Simulation summary

We ran r2SCAN (VASP) on Bi on Ge's site at the extrinsic stacking fault on (111) in Ge (Fd-3m) (charge +1, relative to its site in the bulk) (remark: not checked against measurements) and found that its relative energy of the site with local cubic stacking at a distance of 1.2 Å from the middle of the fault is -0.013 eV, its site energy ΔE in a hexagonal (ABA) stacking environment, 2.0 Å from the central plane of the planar defect is -0.073 eV, its site energy ΔE in a hexagonal (ABA) stacking environment, 4.5 Å from the central plane of the planar defect is -0.068 eV, its relative energy of the site with local cubic stacking at a distance of 5.3 Å from the middle of the fault is -0.019 eV and its relative energy of the site with local cubic stacking at a distance of 8.6 Å from the middle of the fault is 0.000 eV. When substitutional P on the C site at the (6,2) double Shockley stacking fault on the (0001) plane in SiC (P6_3mc, hexagonal) (4H, Zhdanov indices toward the Si-face, defect charge +1, vs. its bulk cubic site on the low-energy side of the polar SF) is calculated with PBEsol on rescaled r2SCAN geometries (VASP) (remark: not checked against measurements; uncertain by about 0.01 eV from the potential step across the fault), the site energy at 0.9 Å from the fault center toward the cation face (cubic stacking) is 0.176 eV, the segregation energy E_seg (negative if favorable) in locally cubic stacking, 1.6 Å from the fault center on the anion-face side is 0.110 eV and the segregation energy E_seg (negative if favorable) in locally cubic stacking, 4.1 Å from the fault center on the anion-face side is 0.016 eV.